First-principles data

1. adsorbate-free (111) surface of CoSi2 with Si/Co/Si as its top three atomic layers, Zr atom (bonded to 4 N, and to 3 Co of the surface) of intact adsorbed Zr(NEtMe)4, coverage 0.91 per nm²: r2SCAN on r2SCAN+rVV10 geometries ground-state Bader charge of Zr 2.11 e, QTAIM charge of Zr in the presence of the core hole, including the hole's charge 1.77 e, number of electrons gained by the adsorbate on core-hole formation from Bader analysis, which overestimates the charge transfer 1.11